DFT results

Formula, Symmetry, Method, Free-carrier plasma frequency [eV], "vF,rms [×10⁵ m/s]", ρλ [×10⁻¹⁶ Ω m²], Lowest plasma frequency ωp [eV], "ωp,max [eV]", Resistivity scaling figure of merit ρλ for the best axis [×10⁻¹⁶ Ω m²]
Sc3Ga4Ge2, P-62m, r²SCAN, 2.83, 3.71, 23.5, 2.31, 3.05, 20.4
Ba2ZnGa4Ge3, "P-4m2, No. 115", r²SCAN, 4.70, 8.54, 20.8, 1.26, 5.69, 14.4
NdCuSi, "P63/mmc, No. 194", r²SCAN, 2.89, 3.84, 27.7, 1.56, 3.36, 21.3
LaGe, "Cmcm, No. 63", r²SCAN, 2.93, 3.76, 22.3, 2.46, 3.26, 18.8
Mg2Ni2Cu, "P4/mbm, No. 127", r²SCAN, 4.36, 6.45, 18.4, 3.00, 6.24, 10.3
Co3PdPt4, "Cmmm, No. 65", r²SCAN, 5.47, 5.04, 10.2, 4.92, 5.84, 9.25
TiTa3Mn2, "P4/mmm, No. 123", r²SCAN, 4.74, 4.75, 10.6, 3.29, 5.31, 8.41
Rb3Cr2SnBr9, "P-3m1, No. 164", r²SCAN+U+rVV10, 1.41, 4.83, 126, 1.22, 1.49, 113